Simulation summary

HfO2 [Pca21], Mg on Hf's site next to Ta on Hf's site; DFT (r2SCAN); binding energy Eb (positive means attraction) for (Mg(Hf)–Ta(Hf)) (q = -1) formed from Mg(Hf) (q = -2) + Ta(Hf) (q = +1) 0.48 eV; binding energy Eb (positive means attraction) for (Mg(Hf)–Ta(Hf)) (q = -2) formed from Mg(Hf) (q = -2) + Ta(Hf) (q = 0) 0.16 eV